Simulation summary

* rhombohedral FeNi6 in R-3m, rhombohedral: EAM (force field) c44 64.82 GPa, Poisson's ratio ν_H in the Hill approximation 0.305, longitudinal sound velocity v_l (polycrystalline) 5.529 km/s, S-wave velocity of the polycrystalline material 2.928 km/s, Debye temperature derived from elastic moduli 438.2 K
* orthorhombic Zr2TiCo3Cu6 in Cmcm, orthorhombic: r2SCAN density of states N(E) averaged over approximately E_F ± 0.4 eV 0.362 states/eV per atom, energy per atom referenced to the Fmmm atomic arrangement -2.028 meV atom⁻¹
* Pd5Li2Sb in I4/mmm: HSE06 density of states N(E) averaged over approximately E_F ± 0.2 eV 0.319 states/eV per atom
* 3R-indium monoselenide, under biaxial strain of -2.4% in the (10-10) plane: GW (G0W0 from r2SCAN) theoretical VBM–CBM gap 1.34 eV [measured: unstrained InSe (γ, R3m): band gap = 1.29 eV]